Calculated properties

When RbLiSe (P4/nmm) is calculated with DFT-r2SCAN, the E_form is -1.38 eV/atom.

When Sr2MnTc3O9 (Pnma, #62) is calculated with r2SCAN+U, the net magnetic moment μ is 0.00 μB/atom.